At the r2SCAN with semicore states level, an O atom (bonded to 2 In, 1 Ga and 1 Zn at 1.98 to 2.15 Å) in amorphous-phase InGaZnO4 (non-defective cell, melt-quench realization 1) (remark: such values missed their lab check; a learned potential made the glass) shows a quadrupole coupling C_Q of ¹⁷O of 1.77 MHz.